Simulation summary

We ran ωB97M-V with measured sublimation enthalpies on the reaction Cu(hfac)(vtms)(g) + 18/5 H2O(g) → Cu(s) + vtms(g) + 14/5 CO2(g) + 11/10 C2H2(g) + 6 HF(g) (hfac: hexafluoroacetylacetonate, vtms: vinyltrimethylsilane, SiC5H12) (remark: this method missed its lab check) and found that its reaction enthalpy at 298 K is 0.39 eV.
When the reaction 5 MoH2Cp2(g) + 3 SiH3N(CH3)2(g) → Mo5Si3(s) + 10 CpH(g) + 3 CH3NCH2(g) + 6 H2(g) is calculated with ωB97M-V with measured sublimation enthalpies and rev-vdW-DF2's formation energy of the solid (remark: this method missed its lab check), the reaction enthalpy at 298 K is -1.17 eV.
When the reaction Sc(Me-amd)Cp2(g) + 5/2 [AlI3]2(g) + 6 H2(g) → Al3Sc(s) + 2 AlCp(g) + CH3NCCH2(g) + HCN(g) + 15 HI(g) (Me-amd: N,N'-dimethylacetamidinate) is calculated with ωB97M(2) with measured sublimation enthalpies and rev-vdW-DF2's formation energy of the solid (remark: the same calculation in ωB97M-V missed its lab check), the reaction enthalpy at 298 K is 23.92 eV.
We ran ωB97M-V with measured sublimation enthalpies and rev-vdW-DF2's formation energy of the solid on the reaction Sc(Me-amd)3(g) + SiHCl3(g) → ScSi(s) + 4 C2H2(g) + 4 HCN(g) + 13/2 H2(g) + N2(g) + 3 HCl(g) (Me-amd: N,N'-dimethylacetamidinate) (remark: this method missed its lab check) and found that its reaction enthalpy at 298 K is 20.16 eV.